Simulation summary

RPBE + transition-state theory with r²SCAN vibrations predicts that Ti₅Si₃ (P6₃/mcm) (Ti-rich by 0.2 at.%) (remark: the same calculation in r2SCAN missed its lab check on diffusion in compounds; a lower path may exist) has a Arrhenius activation energy at 300 °C of the net-transport (not tracer) diffusivity of Si (in the basal plane) of 3.97 eV, a log10 of the net-transport (not tracer) diffusivity of Si in cm²/s at 100 °C (in the basal plane) of -56.6, a log10 of the net-transport (not tracer) diffusivity of Si in cm²/s at 300 °C (in the basal plane) of -37.8 and a log10 of the net-transport (not tracer) diffusivity of Si in cm²/s at 400 °C (in the basal plane) of -32.7.

RPBE + transition-state theory with r²SCAN vibrations predicts that Ta2Si (I4/mcm) (0.2 at.% excess Ta) (remark: the same calculation in r2SCAN missed its lab check on diffusion in compounds; a lower path may exist) has a Arrhenius activation energy at 300 °C of the net-transport (not tracer) diffusivity of Si (along c) of 1.76 eV, a log10 of the net-transport (not tracer) diffusivity of Si in cm²/s at 100 °C (along c) of -26.4, a log10 of the net-transport (not tracer) diffusivity of Si in cm²/s at 300 °C (along c) of -18.2 and a log10 of the net-transport (not tracer) diffusivity of Si in cm²/s at 400 °C (along c) of -15.9.